[rev-vdW-DF2] (110) face of bare molybdenum, ordered monolayer of the phosphonic acid C6H6F9O3P (R-PO(OH)2 → RPO3H* + ½ H2, R = 1H,1H,2H,2H-perfluorohexyl), grafting density 2.86 molecules/nm², 1 per simulation cell (remark: this kind of calculation missed its lab check; such tilts were far too large): chain tilt with respect to the substrate normal = 48 deg
[r²SCAN+rVV10//rev-vdW-DF2] the reaction CuO(cod)* → Cu(cod)* + O* on Cu(111), cod: 1,5-cyclooctadiene (remark: this method puts whole depositions too far uphill): energy change of the surface reaction, each species adsorbed on its own = 0.16 eV
[HSE06] La4As3 in I-43d, relaxed using the r2SCAN functional (remark: without dispersion, so weakly bound layers or chains may lie too far apart): resistivity–mean free path product, constant-λ approximation = 22.9 ×10⁻¹⁶ Ω m²
[CCSD(T)//ωB97X-D3(BJ)] electron ionization of gaseous HCNH with neutral loss of NH to leave CH⁺ and 2 free electrons, parent molecule: iminomethyl radical (remark: not checked against measurements): thermodynamic threshold (T = 0 K) = 17.48 eV
[BEEF-vdW on rescaled rev-vdW-DF2 geometries] Ti in place of one N atom 0.8 Å below the N-terminated ε-TaN(10-11) surface, structural relaxation displaces titanium from the site (remark: the same calculation in rev-vdW-DF2 missed its lab check on pure metals): substitution energy (Ti taken from solid Ti, N returned to gaseous NH3 minus 3/2 H2) = 1.84 eV
[RPBE//r²SCAN+rVV10] hydroxylated rutile SnO2(110), with 4.7 terminal OH and 4.7 bridging OH per nm², after replacing 7.0 OH per nm² by F, 1.29 nm² cell (remark: sensitive to the slab's thickness): ΔV_vac relative to the unmodified surface, referenced to the bulk-like potential in the slab interior = 1.72 eV
[HSE06] diamond cubic Si in Fd-3m, interstitial N, charge 0, spin 1/2, about Cs symmetry, nucleus: Si with 1 N at 1.78 Å and 4 Si at 2.33 to 2.65 Å, 2.65 Å from the atom with the most spin (remark: rough, as it's sensitive to the k-mesh; the isotropic part lacks core polarization): ²⁹Si principal hyperfine coupling constant (smallest in magnitude) = -12.3 MHz, middle principal silicon-29 HFC value by magnitude = -14.6 MHz, silicon-29 hyperfine interaction along the principal axis of strongest coupling = -18.7 MHz
[HSE06 on r²SCAN geometries] aluminum arsenide in F-43m, P substituting for As at the (110) antiphase boundary, after in-plane rigid-body translation from the ideal configuration, in the 0 charge state (remark: not checked against measurements; the reference site may not be converged): segregation energy at the site closest to the fault plane (negative = bound) = 0.070 eV, E_seg at the most stable site near the fault, negative for binding = -0.034 eV